DFT-r2SCAN predicts that a Pb dopant on an In site (Pb_In) (14-fold site) in In3Sc2Sr [P4/mmm, tetragonal] (site fraction 1/12) has a density of states within about 0.4 eV of the Fermi level of 0.696 states/eV per atom.
vdW-DF-cx predicts that a neutral Co-site vacancy (V_Co) in Al3Co [Cmcm, orthorhombic] (24-atom simulation cell) has a density of states within about 0.4 eV of the Fermi level of 0.327 states/eV per atom.
DFT-HSE06 predicts that a neutral Pd-site vacancy (V_Pd) (4-fold site) in RhPd3Y2Ge4 [P-4m2, tetragonal] (40-atom simulation cell) has a density of states within about 0.4 eV of the Fermi level of 0.396 states/eV per atom.
GFN1-xTB (tight binding) predicts that MoTiS4 [P-6m2, hexagonal] (remark: doubtful: it relaxed to a cell whose proportions differ from the given one's by over 8%) has a density of states within about 0.4 eV of the Fermi level of 0.520 states/eV per atom.
DFT-HSE06 gives Zn substituting for Si in La2Ni2GeSi [P4mm] (1 in 4) a density of states within about 0.4 eV of the Fermi level of 0.503 states/eV per atom.
MS2 gives a Si dopant on a Se site (Si_Se) (site 2 of 4) in 4Hc-tantalum diselenide [P6_3mc, hexagonal] (12.5% Si substitution) a density of states within about 0.4 eV of the Fermi level of 0.599 states/eV per atom.
DFT-PBEsol predicts that PdCo6 [R-3m, rhombohedral] has a density of states within about 0.4 eV of the Fermi level of 1.076 states/eV per atom, a spin polarisation near the Fermi level of -62.22 % and a largest spin moment on one atom of 1.761 μB.
DFT-PBEsol predicts that a neutral Fe-on-Al antisite defect (Fe_Al) in Al4Ga4Fe4Sc [I4/mmm, tetragonal] (26-atom simulation cell) has a density of states within about 0.4 eV of the Fermi level of 0.606 states/eV per atom, a spin polarisation near the Fermi level of -21.06 %, a net spin moment of the cell of 13.27 μB and a largest spin moment on one atom of 2.179 μB.
DFT-r2SCAN predicts that GaPd2Sc2 [Immm, orthorhombic] has a density of states within about 0.4 eV of the Fermi level of 0.635 states/eV per atom.
r²SCAN+SOC predicts that Zr substituting for Nb (next to 12 Co, 1 Nb and 3 W) in TaNb2WCo8 [P3m1] (1 in 6) has a density of states within about 0.4 eV of the Fermi level of 1.392 states/eV per atom.
DFT-PBEsol predicts that a Bi dopant on a Sn site (Bi_Sn) in SnCrO2 [P6_3/mmc, hexagonal] (site fraction 1/8) has a density of states within about 0.4 eV of the Fermi level of 0.195 states/eV per atom, a spin polarisation near the Fermi level of 41.59 %, a net spin moment of the cell of 23.57 μB and a largest spin moment on one atom of 2.562 μB.
DFT-PBEsol predicts that a neutral Hf self-interstitial (Hf_i) in ordered Hf1.5Zr0.5Mn [P4/mmm, tetragonal] (24-atom simulation cell) has a density of states within about 0.4 eV of the Fermi level of 1.075 states/eV per atom.
TM predicts that WTa2Zr2C5 [C2/m, monoclinic] has a density of states within about 0.4 eV of the Fermi level of 0.280 states/eV per atom.
rSCAN gives a Mo dopant on a Cr site (Mo_Cr) in Cr2Ta [Fd-3m, cubic] (site fraction 1/16) a density of states within about 0.4 eV of the Fermi level of 0.979 states/eV per atom.
DFT-PBEsol predicts that a neutral Ag-site vacancy (V_Ag) (next to 2 Ag, 4 Al and 6 Zn) in Al2Zn4Ag3 [C2/m, monoclinic] (36-atom simulation cell) has a density of states within about 0.4 eV of the Fermi level of 0.323 states/eV per atom.
rev-vdW-DF2 predicts that ordered Hf0.5Zr0.5I2Cl [C2, monoclinic] (remark: doubtful) has a density of states within about 0.4 eV of the Fermi level of 0.542 states/eV per atom.
vdW-DF2 predicts that CuPdPtFe [I-4m2, tetragonal] has a density of states within about 0.4 eV of the Fermi level of 0.634 states/eV per atom, a spin polarisation near the Fermi level of -50.45 % and a largest spin moment on one atom of 3.032 μB.
r²SCAN+rVV10 gives τ-MnAl [P4/mmm] a density of states within about 0.4 eV of the Fermi level of 0.515 states/eV per atom, a spin polarisation near the Fermi level of -41.39 % and a largest spin moment on one atom of 2.826 μB. In experiments on MnAl (τ, P4/mmm), the ordered moment is 1.94 μB (for Mn).
DFT-r2SCAN gives a neutral Ir vacancy (site 1 of 2) in RuIrPd [P3m1] (54-atom cell) a density of states within about 0.4 eV of the Fermi level of 1.050 states/eV per atom.
DFT-HSE06 predicts that a neutral Zr-on-Mo antisite in HfZrMoN3 [P63mc] (48-atom cell) has a density of states within about 0.4 eV of the Fermi level of 0.339 states/eV per atom.
DFT (LDA) gives YAl [Pm-3m] a density of states within about 0.4 eV of the Fermi level of 0.467 states/eV per atom.
DFT-HSE06 gives a neutral Zn vacancy (8-fold site) in Rh2PdZn3 [P4/mmm] (24-atom cell) a density of states within about 0.4 eV of the Fermi level of 0.361 states/eV per atom.
DFT-r2SCAN gives a neutral C-on-N antisite defect (C_N) in Y6C2N [C2/m, monoclinic] (36-atom simulation cell) a density of states within about 0.4 eV of the Fermi level of 0.691 states/eV per atom.
optB88-vdW gives CuSc4C2Sb [P-6m2, hexagonal] a density of states within about 0.4 eV of the Fermi level of 0.499 states/eV per atom.